Simulation summary

non-crystalline InGaZnO4, Zn atom (bonded to 5 O; 1.99 Å from the defect) at an O vacancy (charge +2; the missing O was bonded to 1 In and 3 Zn; nearest metals Zn at 2.0 Å, Zn at 2.1 Å, In at 2.3 Å, Zn at 2.6 Å and In at 3.2 Å) by HSE06 on r2SCAN geometries (remark: such values missed their lab check; a learned potential made the glass) -> ⁶⁷Zn quadrupole coupling C_Q (eQV_zz/h) 21.1 MHz
indium zinc oxide (amorphous, 1 In per 2 Zn), Zn atom (neighbours O at 1.93, 1.95, 1.96 and 2.05 Å; nearest metal Zn at 3.02 Å; 2.3 Å from the defect) at interstitial H (charge +1; as a hydroxyl; nearest metals Zn at 2.3 Å, In at 2.6 Å, In at 2.8 Å, In at 2.9 Å and Zn at 3.2 Å) by LAK on r2SCAN geometries (remark: such values missed their lab check; a learned potential made the glass) -> ⁶⁷Zn quadrupole coupling C_Q (eQV_zz/h) 16.8 MHz, quadrupolar asymmetry 0.48
amorphous In-Ga-Zn-O (In:Ga:Zn = 1:1:4), Zn atom (bonded to 4 O at 1.89 to 2.04 Å), pristine structure from quench run 3 by LAK on r2SCAN geometries (remark: such values missed their lab check; a learned potential made the glass) -> ⁶⁷Zn quadrupole coupling C_Q (eQV_zz/h) -25.1 MHz
gallium zinc oxide (amorphous, 1 Ga per 1 Zn), Zn atom (bonded to 4 O at 1.88 to 2.13 Å), pristine structure from quench run 1 by r2SCAN with semicore states (remark: such values missed their lab check; a learned potential made the glass) -> ⁶⁷Zn quadrupole coupling C_Q (eQV_zz/h) 25.5 MHz
amorphous In-Ga-Zn oxide (In:Ga:Zn = 1:2:1), Zn atom (bonded to 5 O; to 4 O without the defect; 3.62 Å from the defect) at an O vacancy holding one H (charge +1; as H on metal; the missing O was bonded to 1 In, 1 Ga and 1 Zn; nearest metals Ga at 1.8 Å, In at 2.1 Å, Zn at 2.5 Å, Ga at 2.8 Å and Zn at 3.4 Å) by LAK on r2SCAN geometries (remark: such values missed their lab check; a learned potential made the glass) -> ⁶⁷Zn quadrupole coupling C_Q (eQV_zz/h) -12.2 MHz
indium zinc oxide (amorphous, 1 In per 5 Zn), Zn atom (bonded to 4 O; 3.49 Å from the defect) at an O vacancy holding two H (charge +2; as one H on metal and a hydroxyl; the missing O was bonded to 1 In and 3 Zn; nearest metals Zn at 1.9 Å, Zn at 2.2 Å, In at 2.3 Å, Zn at 2.8 Å and Zn at 3.1 Å) by r²SCAN (remark: such values missed their lab check; a learned potential made the glass) -> ⁶⁷Zn quadrupole coupling C_Q (eQV_zz/h) 13.6 MHz, quadrupolar asymmetry 0.53
amorphous In-Ga-Zn-O (In:Ga:Zn = 2:1:1), Zn atom (bonded to 3 O; to 4 O without the defect; 1.62 Å from the defect) at an O vacancy (charge 0; the missing O was bonded to 1 Ga and 2 Zn; nearest metals Ga at 1.6 Å, Zn at 1.6 Å, Zn at 2.8 Å, Zn at 3.0 Å and Zn at 3.3 Å) by LAK on r2SCAN geometries (remark: such values missed their lab check; a learned potential made the glass) -> ⁶⁷Zn quadrupole coupling C_Q (eQV_zz/h) 16.8 MHz
amorphous In-Ga-Zn-O (In:Ga:Zn = 1:3:6), Zn atom (bonded to 3 O; 1.44 Å from the defect) at an O vacancy holding one H (charge -1; as H on metal; the missing O was bonded to 1 Ga and 3 Zn; nearest metals Zn at 1.4 Å, Zn at 1.4 Å, Zn at 1.6 Å, Zn at 3.4 Å and Zn at 3.4 Å) by HSE06 on r2SCAN geometries (remark: such values missed their lab check; a learned potential made the glass; metals trap two of the electrons, and in HSE06 such forms are almost never as stable as charge +1) -> ⁶⁷Zn quadrupole coupling C_Q (eQV_zz/h) 22.1 MHz
amorphous In-Ga-Zn oxide (In:Ga:Zn = 1:1:2), Zn atom (bonded to 4 O at 1.92 to 2.02 Å), defect-free, quenched sample 4 by LAK on r2SCAN geometries (remark: such values missed their lab check; a learned potential made the glass) -> ⁶⁷Zn quadrupole coupling C_Q (eQV_zz/h) 22.9 MHz
amorphous In-Ga-Zn oxide (In:Ga:Zn = 3:2:1), Zn atom (bonded to 4 O; 3.76 Å from the defect) at an O vacancy (charge 0; the missing O was bonded to 2 In and 1 Ga; nearest metals In at 1.7 Å, In at 1.8 Å, Ga at 2.4 Å, In at 3.0 Å and Ga at 3.4 Å) by r²SCAN (remark: such values missed their lab check; a learned potential made the glass) -> ⁶⁷Zn quadrupole coupling C_Q (eQV_zz/h) 20.8 MHz, quadrupolar asymmetry 0.53
amorphous In-Ga-Zn-O (In:Ga:Zn = 3:1:1), Zn atom (bonded to 4 O; 3.49 Å from the defect) at an O vacancy (charge +2; the missing O was bonded to 1 In and 3 Zn; nearest metals Zn at 2.2 Å, Zn at 2.6 Å, In at 2.7 Å, Zn at 2.7 Å and Zn at 3.3 Å) by HSE06 on r2SCAN geometries (remark: such values missed their lab check; a learned potential made the glass) -> ⁶⁷Zn quadrupole coupling C_Q (eQV_zz/h) 38.3 MHz
amorphous In-Ga-Zn oxide (In:Ga:Zn = 4:2:3), Zn atom (bonded to 5 O; 3.65 Å from the defect) at interstitial H (charge -1; as a hydroxyl; nearest metals Zn at 2.3 Å, Ga at 2.3 Å, Zn at 2.6 Å, Zn at 2.7 Å and In at 2.7 Å) by HSE06 on r2SCAN geometries (remark: such values missed their lab check; a learned potential made the glass; metals trap two of the electrons, and in HSE06 such forms are almost never as stable as charge +1; the sign means little, as η is near 1) -> ⁶⁷Zn quadrupole coupling C_Q (eQV_zz/h) -10.3 MHz
indium zinc oxide (amorphous, 1 In per 3 Zn), Zn atom (bonded to 4 O at 1.87 to 2.03 Å), pristine structure from quench run 3 by HSE06 on r2SCAN geometries (remark: such values missed their lab check; a learned potential made the glass; the sign means little, as η is near 1) -> ⁶⁷Zn quadrupole coupling C_Q (eQV_zz/h) -26.5 MHz
indium zinc oxide (amorphous, 1 In per 1 Zn), Zn atom (bonded to 4 O at 1.95 to 2.04 Å), pristine structure from quench run 4 by r²SCAN (remark: such values missed their lab check; a learned potential made the glass) -> ⁶⁷Zn quadrupole coupling C_Q (eQV_zz/h) 27.8 MHz, quadrupolar asymmetry 0.48
amorphous In-Ga-Zn-O (In:Ga:Zn = 2:1:3), Zn atom (bonded to 4 O; 2.40 Å from the defect) at interstitial H (charge -1; as a hydroxyl; nearest metals Zn at 2.4 Å, Zn at 2.6 Å, In at 2.7 Å, In at 2.7 Å and Zn at 2.8 Å) by LAK on r2SCAN geometries (remark: such values missed their lab check; a learned potential made the glass; it may ionize in a larger cell; metals trap two of the electrons, and in HSE06 such forms are almost never as stable as charge +1; includes a lasting rearrangement of the glass) -> ⁶⁷Zn quadrupole coupling C_Q (eQV_zz/h) 21.4 MHz
amorphous In-Ga-Zn-O (In:Ga:Zn = 5:1:6), Zn atom (bonded to 4 O; to 5 O without the defect; 2.00 Å from the defect) at an O vacancy (charge +2; the missing O was bonded to 2 In and 2 Zn; nearest metals Zn at 2.0 Å, Zn at 2.4 Å, In at 2.4 Å, In at 2.7 Å and Zn at 3.0 Å) by LAK on r2SCAN geometries (remark: such values missed their lab check; a learned potential made the glass; the sign means little, as η is near 1) -> ⁶⁷Zn quadrupole coupling C_Q (eQV_zz/h) 25.9 MHz